Task: estimate the DFT (r2SCAN) result for Tl₂SiF₆ (Fm3̄m) (gap: own, wavelength: 589, thickness: 500).
Answer: birefringence Δn at 589 nm 0.000 and V_d 32.6

Task: estimate the an independent-particle absorption spectrum (r²SCAN+rVV10, shifted to HSE06's gap) result for 2H-GaS.
Answer: birefringence Δn at 589 nm 0.024, index of refraction at 589 nm 2.62 and calculated offset of the absorption edge above E_g 0.61 eV
Measurements on GaS (P63/mmc) find a refractive index of 2.715 (at 633 nm).

Task: estimate the an independent-particle absorption spectrum (r²SCAN+rVV10, shifted to HSE06's gap) result for KAuBr3 (C2/m) (remark: on HSE06's gap).
Answer: birefringence Δn at 589 nm 0.953 and index of refraction at 589 nm 1.47

Task: estimate the an independent-particle absorption spectrum (r²SCAN+rVV10, shifted to HSE06's gap) result for NaCaTaS₄ (Pnma).
Answer: birefringence Δn at 589 nm 0.092, index of refraction at 589 nm 2.28 and calculated offset of the absorption edge above E_g 0.08 eV

Task: estimate the DFT (r2SCAN) result for AsSeI (P3m1) (gap: own, wavelength: 589, thickness: 500).
Answer: birefringence Δn at 589 nm 1.273

Q: What does an independent-particle absorption spectrum (r²SCAN+rVV10, shifted to HSE06's gap) give for thoreaulite (SnTa₂O₆)?
A: The birefringence Δn at 589 nm is 0.188, the index of refraction at 589 nm is 2.43 and the calculated offset of the absorption edge above E_g is 0.11 eV.
Experimentally, SnTa2O6 (C2/c) has a refractive index of 2.418 (at 589 nm, middle principal value).

Task: estimate the DFT (r2SCAN) result for HgHfF₆ (R3̄) (gap: own, wavelength: 589, thickness: 500).
Answer: birefringence Δn at 589 nm 0.024 and V_d 40.5

Q: What does an independent-particle absorption spectrum (r²SCAN+rVV10, shifted to HSE06's gap) give for NaCuCO₃ (Pnma)?
A: The birefringence Δn at 589 nm is 0.297, the index of refraction at 589 nm is 1.91 and the calculated offset of the absorption edge above E_g is 0.39 eV.

Task: estimate the an independent-particle absorption spectrum (r²SCAN+rVV10, shifted to HSE06's gap) result for Rb₂O₂ (Immm).
Answer: birefringence Δn at 589 nm 0.132, index of refraction at 589 nm 1.64 and calculated offset of the absorption edge above E_g 0.48 eV

Task: estimate the an independent-particle absorption spectrum (r²SCAN+rVV10, shifted to HSE06's gap) result for LuNbN₂ (P6₃/mmc).
Answer: birefringence Δn at 589 nm 0.702, index of refraction at 589 nm 5.07 and calculated offset of the absorption edge above E_g 0.08 eV

Task: estimate the an independent-particle absorption spectrum (r²SCAN, shifted to HSE06's gap) result for HgNbO₃ (P2₁/c).
Answer: birefringence Δn at 589 nm 0.293, index of refraction at 589 nm 2.53 and calculated offset of the absorption edge above E_g 0.69 eV

Task: estimate the DFT (r2SCAN) result for BaCdOTe (Cmc2₁) (gap: own, wavelength: 589, thickness: 500).
Answer: birefringence Δn at 589 nm 0.356

Task: estimate the an independent-particle absorption spectrum (r²SCAN+rVV10, shifted to HSE06's gap) result for ordered SnSe₀.₅S₀.₅ (Pmn2₁).
Answer: birefringence Δn at 589 nm 1.110, index of refraction at 589 nm 5.02 and calculated offset of the absorption edge above E_g 0.45 eV

Task: estimate the an independent-particle absorption spectrum (r²SCAN+rVV10, shifted to HSE06's gap) result for β-GaSe.
Answer: birefringence Δn at 589 nm 0.021, index of refraction at 589 nm 2.91 and calculated offset of the absorption edge above E_g 0.27 eV
As measured, GaSe (phase not stated) has a size of the birefringence of 0.35 (single crystal, approximate) and a refractive index of 3 (at 514 nm).

Q: What does an independent-particle absorption spectrum (r²SCAN+rVV10, shifted to HSE06's gap) give for K2S3 (Cmc21)?
A: The birefringence Δn at 589 nm is 0.490, the index of refraction at 589 nm is 2.12 and the calculated offset of the absorption edge above E_g is 0.16 eV.

Q: What does an independent-particle absorption spectrum (r²SCAN, shifted to HSE06's gap) give for BaSrTi2O6 (Fm-3m)?
A: The birefringence Δn at 589 nm is 0.000, the index of refraction at 589 nm is 2.37 and the calculated offset of the absorption edge above E_g is 0.23 eV.
In the lab, Ba0.5Sr0.5TiO3 (alloy, Pm-3m) shows a refractive index of 2.45 (film, at 470 nm, 298 K).